Task: estimate the r2SCAN+rVV10 result for CsHgAsS3 in P21/c.
Answer: distance to the next valence band 0.00 eV

Task: estimate the r2SCAN+rVV10 result for C14H11F2N3S in P-1.
Answer: distance to the next valence band 0.03 eV

Task: estimate the r2SCAN+rVV10 result for Ba2InSbTe5 in Pnma.
Answer: distance to the next valence band 0.00 eV

Task: estimate the r2SCAN+rVV10 result for ScH2Br in R-3m.
Answer: distance to the next valence band 2.22 eV

Q: What does r²SCAN give for CaLaAgF6 in P3?
A: The distance to the next valence band is 0.00 eV.

Q: What does r2SCAN+rVV10 give for Na2LaAcTe4 in P2/m?
A: The distance to the next valence band is 0.02 eV.

Task: estimate the r2SCAN+rVV10 result for RbPaI6 in C2/m.
Answer: distance to the next valence band 0.44 eV

Q: What does r2SCAN+rVV10 give for Zr2AtBr5 in Amm2?
A: The distance to the next valence band is 2.38 eV.

Q: What does r²SCAN give for CuScSe2 in P2/m?
A: The distance to the next valence band is 0.01 eV.

Q: What does r²SCAN give for IrAsP in P21/c?
A: The distance to the next valence band is 0.00 eV.

Q: What does r²SCAN give for three-layer Aurivillius La2Bi2Ti3O12?
A: The distance to the next valence band is 0.00 eV.

Task: estimate the r2SCAN+rVV10 result for CsHoMgCl6 in P312.
Answer: distance to the next valence band 0.00 eV

Task: estimate the r2SCAN+rVV10 result for C5H10ErNO8 in P21.
Answer: distance to the next valence band 0.00 eV

Task: estimate the r²SCAN result for CsLiSeO4 in P31c.
Answer: distance to the next valence band 0.00 eV

Task: estimate the r2SCAN+rVV10 result for Cs2AgAlSb2 in Ibam.
Answer: distance to the next valence band 0.09 eV

Task: estimate the r2SCAN+rVV10 result for PtBr4 in P2/c.
Answer: distance to the next valence band 0.16 eV

Q: What does r²SCAN give for Sr3BN3 in P4/mmm?
A: The distance to the next valence band is 0.00 eV.

Task: estimate the r2SCAN+rVV10 result for Cs3DyY2S6 in C2/m.
Answer: distance to the next valence band 0.00 eV

Q: What does r²SCAN give for Li6Be3(BO3)4 in P-1?
A: The distance to the next valence band is 0.00 eV.

Q: What does r²SCAN give for Sm3BiO3 in C2/m?
A: The distance to the next valence band is 0.05 eV.

Task: estimate the r2SCAN+rVV10 result for Cd4Te3Se in P-43m.
Answer: distance to the next valence band 0.00 eV

Task: estimate the r²SCAN result for K3Bi2(PO4)3 in C2/c.
Answer: distance to the next valence band 0.00 eV

Q: What does r2SCAN+rVV10 give for KHgInCl6 in P-31c?
A: The distance to the next valence band is 0.00 eV.

Task: estimate the r²SCAN result for Sc2TeO6 in P321.
Answer: distance to the next valence band 0.00 eV